DFT results

With HSE06, we obtain for interstitial F in a non-crystalline In-Ga-Zn mixed oxide (In:Ga:Zn = 2:2:1 by moles of metal) (mean over 4 sites with 2 In + 1 Zn around the defect's anion) (remark: a learned potential made the glass; not checked against measurements; a lower hop is often missed; one hop doesn't show how mobile it is) a lowest E_m for one F hop, q = -1 of 1.27 eV.

With HSE06, we obtain for chlorine substituting for oxygen in amorphous InGaZnO4 with a low density of 5.24 g/cm³ (averaged across sites) (remark: a learned potential made the glass; not checked against measurements; only 4 of 8 sites gave a value; a lower hop is often missed; one hop doesn't show how mobile it is; the sites that gave a value needn't be typical) a lowest E_m for one Cl hop, q = +1 of 1.49 eV.